crystal, symmetry, method, result
YSc₃(BO₃)₄, P1̄, r2SCAN, 1D u_rms(Y) at 0 K 0.037 Å; 1D u_rms(Sc) at 0 K 0.042 Å; 1D u_rms(B) at 0 K 0.052 Å; 1D u_rms(O) at 0 K 0.056 Å
orthorhombic MgGeN2, Pna21, r2SCAN, 1D u_rms(Mg) at 0 K 0.049 Å; 1D u_rms(Ge) at 0 K 0.033 Å; 1D u_rms(N) at 0 K 0.050 Å
BaMn₃(P₂O₇)₂, P2₁/c, r2SCAN+U, 1D u_rms(Ba) at 0 K 0.039 Å; 1D u_rms(Mn) at 0 K 0.045 Å; 1D u_rms(P) at 0 K 0.041 Å; 1D u_rms(O) at 0 K 0.059 Å
barium praseodymium indium oxide BaPr₂In₂O₇, P4₂/mnm, r2SCAN, 1D u_rms(Ba) at 0 K 0.039 Å; 1D u_rms(Pr) at 0 K 0.032 Å; 1D u_rms(In) at 0 K 0.032 Å; 1D u_rms(O) at 0 K 0.061 Å
zinc-blende BeSe, -, r2SCAN, 1D u_rms(Be) at 0 K 0.067 Å; 1D u_rms(Se) at 0 K 0.038 Å
magnesium zinc vanadium oxide Mg₆ZnVO₈, P4/mmm, r2SCAN+U, 1D u_rms(Mg) at 0 K 0.048 Å; 1D u_rms(Zn) at 0 K 0.040 Å; 1D u_rms(V) at 0 K 0.036 Å; 1D u_rms(O) at 0 K 0.052 Å
Y₄RuCd intermetallic, F4̄3m, r2SCAN, 1D u_rms(Y) at 0 K 0.044 Å; 1D u_rms(Ru) at 0 K 0.046 Å; 1D u_rms(Cd) at 0 K 0.043 Å
strontium calcium telluride SrCaTe₂, P4/mmm, r2SCAN+rVV10, 1D u_rms(Sr) at 0 K 0.044 Å; 1D u_rms(Ca) at 0 K 0.058 Å; 1D u_rms(Te) at 0 K 0.041 Å
KCr3S5, C2/m, r2SCAN, 1D u_rms(K) at 0 K 0.065 Å; 1D u_rms(Cr) at 0 K 0.042 Å; 1D u_rms(S) at 0 K 0.048 Å
quadruple perovskite CaCu3Mn4O12, Im-3, r2SCAN+U, 1D u_rms(Ca) at 0 K 0.046 Å; 1D u_rms(Cu) at 0 K 0.038 Å; 1D u_rms(Mn) at 0 K 0.033 Å; 1D u_rms(O) at 0 K 0.052 Å
zirconium tantalum silicide Zr₅TaSi₄, P4/m, r2SCAN, 1D u_rms(Zr) at 0 K 0.034 Å; 1D u_rms(Ta) at 0 K 0.029 Å; 1D u_rms(Si) at 0 K 0.045 Å
scandium zirconium antimonide ScZr₃Sb₂, I4mm, r2SCAN, 1D u_rms(Sc) at 0 K 0.047 Å; 1D u_rms(Zr) at 0 K 0.039 Å; 1D u_rms(Sb) at 0 K 0.035 Å
cesium dysprosium sulfide CsDyS₂, P6₃/mmc, r2SCAN+rVV10, 1D u_rms(Cs) at 0 K 0.044 Å; 1D u_rms(Dy) at 0 K 0.034 Å; 1D u_rms(S) at 0 K 0.052 Å
NaPO₃, P1̄, r2SCAN, 1D u_rms(Na) at 0 K 0.066 Å; 1D u_rms(P) at 0 K 0.043 Å; 1D u_rms(O) at 0 K 0.063 Å
Fe2Se3, C2/m, r2SCAN, 1D u_rms(Fe) at 0 K 0.052 Å; 1D u_rms(Se) at 0 K 0.044 Å
NaAcPo₂, R3̄m, r2SCAN+rVV10, 1D u_rms(Na) at 0 K 0.082 Å; 1D u_rms(Ac) at 0 K 0.036 Å; 1D u_rms(Po) at 0 K 0.038 Å
copper chromium sulfide Cu₃CrS₄, P4̄3m, r2SCAN, 1D u_rms(Cu) at 0 K 0.051 Å; 1D u_rms(Cr) at 0 K 0.041 Å; 1D u_rms(S) at 0 K 0.051 Å
magnesium nickel cobalt oxide Mg₁₄NiCoO₁₆, Pmmm, r2SCAN+U, 1D u_rms(Mg) at 0 K 0.047 Å; 1D u_rms(Ni) at 0 K 0.037 Å; 1D u_rms(Co) at 0 K 0.037 Å; 1D u_rms(O) at 0 K 0.051 Å
LaFe₄Al₈ intermetallic, I4/mmm, r2SCAN, 1D u_rms(La) at 0 K 0.033 Å; 1D u_rms(Fe) at 0 K 0.040 Å; 1D u_rms(Al) at 0 K 0.051 Å
BaB₂C₂, I4/mcm, r2SCAN, 1D u_rms(Ba) at 0 K 0.036 Å; 1D u_rms(B) at 0 K 0.053 Å; 1D u_rms(C) at 0 K 0.056 Å
Ho2CuB4O10, P21/c, r2SCAN, 1D u_rms(Ho) at 0 K 0.029 Å; 1D u_rms(Cu) at 0 K 0.039 Å; 1D u_rms(B) at 0 K 0.049 Å; 1D u_rms(O) at 0 K 0.049 Å
natroxalate (Na₂C₂O₄), -, r2SCAN, 1D u_rms(Na) at 0 K 0.067 Å; 1D u_rms(C) at 0 K 0.056 Å; 1D u_rms(O) at 0 K 0.068 Å
BaInVF6, P3m1, r2SCAN+U, 1D u_rms(Ba) at 0 K 0.043 Å; 1D u_rms(In) at 0 K 0.054 Å; 1D u_rms(V) at 0 K 0.043 Å; 1D u_rms(F) at 0 K 0.073 Å
Ba₂SiS₄, P2₁/m, r2SCAN+rVV10, 1D u_rms(Ba) at 0 K 0.042 Å; 1D u_rms(Si) at 0 K 0.049 Å; 1D u_rms(S) at 0 K 0.056 Å